{"formula": "FeKPO4", "sg": "P21/c", "xc": "r2SCAN+U", "electrons per atom (filled shells, K 3p)": 6.0, "band centre from the valence band top (filled shells, K 3p) [eV]": -12.77, "electrons per atom (filled shells, Fe 3d)": 6.2, "band centre from the valence band top (filled shells, Fe 3d) [eV]": -3.43, "electrons per atom (filled shells, P 3p)": 1.1, "band centre from the valence band top (filled shells, P 3p) [eV]": -6.47}